DFT results

Compound & System & Functional & Remark & Result \\
\hline
AlN(0001), with NH2 on three in four of the top Al atoms and NH3 on the rest & Mo(C6H6)2 adsorbed, 1.00 nm² cell & transition-state theory on r2SCAN+rVV10 & not checked against measurements; a structure isn't fully relaxed; the polar slab has an unscreened field & activation energy of non-dissociative desorption at 250 °C (Arrhenius) 0.51 eV; log10 of the desorption prefactor of the molecularly adsorbed species in s⁻¹ at 250 °C 16.1; log10(k$_{des}$/s⁻¹) for molecular desorption at 150 °C 10.0; log10(k$_{des}$/s⁻¹) for molecular desorption at 250 °C 11.2; log10(k$_{des}$/s⁻¹) for molecular desorption at 350 °C 12.0; log10(k$_{des}$/s⁻¹) for molecular desorption at 450 °C 12.5 \\
w-Al$_{0.67}$Sc$_{0.33}$N(0001) capacitor (Al(111) electrodes, shorted, V = 0) & 10 cation planes thick, ordered alloy with zigzag chains of the rarer cation, fcc Al strained to fit the film, abrupt single-domain model, planes counted from the interface that the polarization points away from & r2SCAN+rVV10 & not checked against measurements; an electrode reconstructed & Bader charge averaged over the cations in cation plane 1 2.22 e; Bader charge averaged over the cations in cation plane 2 2.23 e; Bader charge averaged over the cations in cation plane 3 2.22 e; Bader charge averaged over the cations in cation plane 4 2.23 e; Bader charge averaged over the cations in cation plane 5 2.23 e; Bader charge averaged over the cations in cation plane 6 2.23 e \\
the sublimation 1/2 Al2(C2H7N2)2(Me)4(s) → AlC4H13N2(g) (C2H7N2 has SMILES CN(C)[NH-]) & molecular crystal, space group P-1, 1 formula unit per primitive cell, hypothetical packing copied from the Ga analogue & rev-vdW-DF2 & this method missed its lab check on differences between like compounds; probably too high, as the crystal has no thermal expansion or disorder; a very soft mode may overstate the entropy and pressure & solid-to-vapor entropy change at 1 bar and 298 K 220 J/(mol K) \\
NO adsorbed on the Mo(321) surface & - & rev-vdW-DF2 & this method missed its lab check on binding energies; some starts fell apart, so it may be short-lived & free energy of adsorption with harmonic vibrational contributions at 200 °C and 10 Pa -2.38 eV; free energy of adsorption with harmonic vibrational contributions at 300 °C and 10 Pa -2.13 eV; free energy of adsorption with harmonic vibrational contributions at 400 °C and 10 Pa -1.87 eV \\
clean α-Al$_{2}$O$_{3}$(0001) slab & surface Al atom (bonded to 3 O, and to O of the adsorbate; 0.1 Å above the adsorbate-free surface's top heavy atom; one of 3 alike) beside intact adsorbed W(CO)6, coverage 0.73 per nm² & r2SCAN ΔSCF on r2SCAN+rVV10 geometries & its lab check passed, but had no case like this; its calibration, in a metal, may not carry over & aluminum 2p3/2 ionisation energy referred to the adsorbate-free surface's vacuum level after calibration against a single measured line 78.94 eV \\
gas-phase dissociation C3H8⁺ → nPr + H⁺ & parent molecule: propane & ωB97M-V//ωB97X-D3(BJ) & not checked against measurements & E$_{diss}$ at 0 K 7.05 eV \\
Hf$_{0.5}$Zr$_{0.5}$O$_{2}$ (polar orthorhombic Pca2₁) doped with Lu on 6.25% of the cation sublattice and charge-balanced by vacancies on 1.56% of O sites & stress-free, one quasi-random Hf15Zr15Lu2O63 cell & LDA & - & direction-averaged clamped-strain static permittivity 22.5; κ along the long axis a (static, fixed strain) 19.8; static dielectric constant along b at fixed strain 24.2; static dielectric tensor component ε$_{33}$ at fixed strain, with 3 along the polar axis c 23.6 \\
gas-phase dissociative ionization e⁻ + InMe3(CO) → InMe2(CO)⁺ + CH3 + 2 e⁻ & - & r2SCAN-D4//ωB97X-D3(BJ) & not checked against measurements & thermodynamic threshold energy at 0 K 8.11 eV \\